Within r2SCAN+rVV10, rock-salt MgO with 4 Y for Mg and 2 Mg vacancies per 16 formula units (most stable of the configurations tested, unstressed, C2 space group) (remark: not checked against measurements) is found to have an average Y bond length of 2.240 Å, a shortest bond distance involving yttrium of 2.124 Å, an Y-site ECoN of 5.6, a maximum atomic displacement of Y relative to its ideal position of 0.32 Å, an average Mg bond length of 2.117 Å and a shortest bond distance involving magnesium of 1.984 Å.